When adsorbed SiH$_{3}$SiHSiH$_{3}$ on the Si-terminated tetragonal-phase MoSi$_{2}$(112) slab with a preadsorbed C$_{6}$H$_{6}$ coverage of 1.8 nm⁻² (1.65 nm² cell) is calculated with rev-vdW-DF2, the d$_{min}$(Si_ads-Si_surf) is 2.38 Å, the maximum Si–H bond distance in the adsorbate is 1.51 Å and the length of the longest Si-Si bond within the adsorbed species is 2.37 Å.
We ran rev-vdW-DF2 on SiH$_{3}$SiHSiH$_{3}$* on Si-terminated NbSi$_{2}$(10$\bar{1}$2) precovered by N(CH$_{3}$)$_{2}$* at 3.9 nm⁻² (1.53 nm² cell) (remark: the surface itself rearranges; the layer rearranges into a higher form than its reference, and a lower one may exist; an adsorbed state may be short-lived) and found that its d$_{min}$(Si_ads-Si_surf) is 2.31 Å, its d(Si_ads–Nb_surf), shortest is 2.64 Å, its d(H_ads–Nb_surf), shortest is 1.87 Å, its maximum Si–H bond distance in the adsorbate is 1.75 Å and its length of the longest Si-Si bond within the adsorbed species is 2.58 Å.